Simulation summary

organosilicate glass (SiCOH) with CH2 as a quarter of its bridges (modelled as Si32C16O48H32), one NO molecule, at one cell's lowest site, centred 2.93 Å from the nearest atom of the undisturbed glass, closest contact N to O 2.76 Å; rev-vdW-DF2 on r²SCAN+rVV10 geometries (remark: not checked against measurements; the glass is a bond-switching model; the search can miss sites where the gas takes an electron or reacts); incorporation energy E_inc (free-gas reference, negative means bound) -0.31 eV